Within HSE06, an O vacancy with added 2 F near the interface of Al2O3 on Si(001) (0.2 Å into the amorphous Al2O3 from interface 1, the upper (001) face of Si against Al2O3) (remark: one site in one model; not checked against measurements) is found to have a binding energy (positive if bound) relative to 2 free F atoms (charge 0 before and after) of 9.38 eV, a binding energy (positive if bound) relative to 2 free F atoms (Fermi level at the VBM of Si) of 9.38 eV, a binding energy (positive if bound) relative to 2 free F atoms (Fermi level at mid-gap of Si) of 9.38 eV and a binding energy (positive if bound) relative to 2 free F atoms (Fermi level at the CBM of Si) of 9.38 eV.